Simulation summary

- gaseous SnBr3I⁺, doublet, cation of: tribromoiodotin: ωB97X-D3(BJ) shortest center-to-ligand Sn-Br distance 2.377 Å, max. central atom-ligand distance d(Sn-Br) 2.473 Å, interatomic distance d(Sn-I) 2.695 Å, narrowest Br–Sn–Br angle 114 degrees, widest Br–Sn–Br angle 119 degrees, smallest angle subtended at tin by its bromine and iodine neighbours 74 degrees